Calculated properties

compound; symmetry; case; method; result
MgHf2O5; Cmcm, #63; Nb replacing Hf; r2SCAN with HSE06 band edges; "(+/0) level relative to the valence band maximum 4.31 eV; (+/0) level's depth below the conduction band minimum 2.14 eV; (0/-) level relative to the valence band maximum 5.33 eV; (0/-) level's depth below the conduction band minimum 1.12 eV; (-/2-) level relative to the valence band maximum 6.22 eV; (-/2-) level's depth below the conduction band minimum 0.23 eV"
Ba2Au5Ge2; P4/mmm, #123; -; r2SCAN; VLT (10 nm film) 42 %
ZnMn3O10; P1, #1; -; r2SCAN+U+rVV10; "width of the fully spin-polarized energy window below the VBM 0.34 eV; absolute difference between majority- and minority-spin CBM energies 0.33 eV"
ZnMnTe2; P-4m2, #115; -; r2SCAN+rVV10; "one-dimensional rms displacement of Zn atoms at 298 K 0.138 Å; one-dimensional rms displacement of Mn atoms at 298 K 0.137 Å; one-dimensional rms displacement of Te atoms at 298 K 0.124 Å"